* Ag1 Ba2 Zn1 (space group Amm2): r²SCAN shear modulus G 6.2 GPa, elastic modulus 16.9 GPa, Poisson ratio 0.36, crystal density 5.16 g/cm³, inverse volume compressibility 18.6 GPa, universal anisotropy index A^U 1.8
* F1 Fr1 I2 (space group P4/mmm): r²SCAN+rVV10 mean atomic volume 38.6 Å³/atom
* P2 Rh1 Se3 Y6 (space group C2/m): r²SCAN Y-4d N(E$_{F}$) per eV per Y atom 0.72, Rh-4d N(E$_{F}$) per eV per Rh atom 0.23, P-3p N(E$_{F}$) per eV per P atom 0.073, Se-4p N(E$_{F}$) per eV per Se atom 0.059
* P1 Pd6 Si1 Sr2 (space group R$\bar{3}$m): r²SCAN interband contribution to ε$_{2}$ at 3 eV 10, interband contribution to ε$_{2}$ at 5 eV 4.7